Calculated properties

r2SCAN predicts that an O vacancy with 2 N in place of 2 O beside it near the interface of amorphous HfO2 on amorphous In2O3 (5.4 Å into the amorphous HfO2 from interface 1) (remark: one site in one model; a nearby site is lower; a lower state of another sort isn't counted; a lower structure may be missing; involves a charge at which two N have bonded as N2 or its anion; the defect moves or rebonds away from this site; an unsure charge correction; not checked against measurements) has a passivation reaction energy (negative if exothermic) exchanging atoms with N2 molecules and O2 molecules (Fermi level at mid-gap of amorphous In2O3) of 3.72 eV.